Computed values

When As substituting for O in ZnO (F-43m) (1 in 16) is calculated with HSE06 (remark: doubtful), the calculated widest gap near the Fermi level is 0.931 eV. Experiment gives undoped ZnO (zinc blende, F-43m) a band gap of 3.27 eV.
We ran LDA on neutral V_O (site 1 of 8) in ordered Mg₀.₅Cd₀.₂₅Zn₀.₂₅O (Pm, No. 6) (64-atom cell, chemical potentials of the pure elements) (remark: doubtful: it includes the strain energy of another functional's geometry) and found that its defect formation energy is 3.47 eV.
We ran HSE06 on NbPt₂ (110) (Immm, No. 71) (9.1 Å thick layer) and found that its density of states within about 0.2 eV of the Fermi level is 0.443 states/eV per atom.
We ran HSE06 on neutral Si_C (site 3 of 3) in Mo₄C₃Si (Pmm2, No. 25) (32-atom cell, chemical potentials of the pure elements) (remark: doubtful: it includes the strain energy of another functional's geometry) and found that its defect formation energy is 0.13 eV.
We ran PBEsol+DMFT on Sn_Si in Heusler-type Mn₃Si (on 1 of 8 sublattice sites) (remark: doubtful: the result may owe much to the strain of another method's geometry) and found that its largest lasting moment of a d shell in the paramagnet is 2.503 μB and its largest instantaneous moment of a d shell is 2.902 μB.
When neutral Oᵢ in ScBiSe (P4/nmm, No. 129) (24-atom cell, chemical potentials of the pure elements) is calculated with MS-PBEl (remark: doubtful: it includes the strain energy of another functional's geometry), the defect formation energy is -3.53 eV.
When Al9NiPt5 (R3) is calculated with GAM, the volume is 16.0 Å³/atom.
When ordered Mg₀.₂Cd₀.₂Zn₀.₆Te (Cm, No. 8) is calculated with r2SCAN, the volume is 30.8 Å³/atom.
When TiVGe (001) (P4/nmm, No. 129) (7.0 Å thick layer) is calculated with PBEsol, the net moment is 0.38 μB/atom.
When Rb₂CaMgSb₂ (P-4m2, No. 115) is calculated with DD-RSH-CAM, the calculated widest gap near the Fermi level is 2.074 eV and the calculated gap between filled and empty levels is 2.074 eV.
When a neutral Cs vacancy in Cs2SeF2Cl4 (I4/mmm) (36-atom cell, from the pure elements) is calculated with r2SCAN, the defect formation energy is 5.51 eV.
When Al_O (site 2 of 2) in SrNi₄O₈ (R-3m, No. 166) (on 1 of 16 sublattice sites) is calculated with HSE06 (remark: doubtful: it includes the strain energy of another functional's geometry), the substitution energy is -5.55 eV.